* 2H-tungsten disulfide, freestanding sheet, 4 layers: rev-vdW-DF2 cleaving energy 0.39 J m-2
* In3Sn (space group Cm), (010) surface, 11.0 Å film: PET-OMat-S (machine-learned potential) E$_{surf}$ 0.25 J m-2
* fluorite-type strontium fluoride, (111) face, 10.0 Å film: PBE+D4 IP 7.72 eV; vs experiment: SrF2 (Fm-3m): ionisation energy = 10.96 eV (printed as work function, Fermi energy plus half the gap)
* LaIrSi3 (space group I4mm): r2SCAN density of states N(E) averaged over approximately E$_F$ ± 0.4 eV 0.295 states/eV per atom
* beta-tin nitride: PBEsol enthalpy of formation 0.21 eV atom⁻¹
* TiWCN (space group P3m1, No. 156): PBEsol enthalpy of formation -0.79 eV atom⁻¹
* BNbO4 (space group I41/amd): PBE enthalpy of formation -2.61 eV atom⁻¹
* BaSrRu$_2$O$_6$ (space group Amm2, No. 38), neutral native O interstitial, 30-atom cell: PBEsol maximum host-atom displacement 0.749 angstrom
* molybdenum diarsenide (space group C2/m, No. 12), Ta replacing Mo, 16.7% Ta: PBEsol density of states N(E) averaged over approximately E$_F$ ± 0.4 eV 0.403 states/eV per atom
* scandium aluminate (space group R3c, No. 161), (11$\bar{2}$0) face, 7.6 Å film: PBEsol average nearest-neighbor distance ⟨d$_{NN}$⟩ 1.895 angstrom, distance between the top and bottom atomic planes of the slab 6.646 angstrom, shortest interatomic distance 1.806 angstrom
* cubic boron arsenide, (110) face, 21.9 Å film: PBE IP 5.03 eV
* CuPt-type InGaP$_2$: HSE06@PBE theoretical E$_g$ (direct) 1.477 eV; vs experiment: band gap = 1.85 eV (CuPt-ordered, 298 K, ordered alloy, smallest gap observed)